DFT results

At the PBEsol level, monoclinic tungsten trioxide (P21/c) (+3.6% shear strain between [010] and [100]) (remark: doubtful: the cells may differ in a second way, such as a distortion that only some of them made, so their differences needn't come from the stated change) shows a harmonic average of the effective mass of holes over crystal directions of 1.787 m₀, an elastic strain energy of 4.702 meV/atom and a shearing stress (τ) of 2.083 GPa.
According to r2SCAN, Sc2InAl2N5 (R3m) (R3m order with 12% unlike pairs) has a harmonic average of the effective mass of holes over crystal directions of 0.818 m₀.
According to PBE, GeSi3O8 (Pmmm) (-0.5% uniaxial strain along [001]) has a harmonic average of the effective mass of holes over crystal directions of 1.311 m₀, an elastic strain energy of 0.310 meV/atom and a uniaxial stress (tension positive) of -2.304 GPa.
At the RPBE level, geikielite (magnesium titanate) (remark: doubtful) shows a harmonic average of the effective mass of holes over crystal directions of 2.386 m₀.
According to r2SCAN+rVV10, BaSn3O4 (Cm) (on the lattice of PbSn3O4) has a harmonic average of the effective mass of holes over crystal directions of 1.469 m₀.
At the PBEsol level, ilmenite-type MnNiO3 (R-3) (-1.6% biaxial strain in the (11-20) plane) (remark: doubtful) shows a harmonic average of the effective mass of holes over crystal directions of 1.277 m₀.
At the r2SCAN level, InGa3Al2N6 (P-4m2) (remark: doubtful) shows a harmonic average of the effective mass of holes over crystal directions of 0.546 m₀.
According to rev-vdW-DF2, ZnSnO2 (P4mm) (at 3 GPa) (remark: doubtful) has a harmonic average of the effective mass of holes over crystal directions of 0.703 m₀.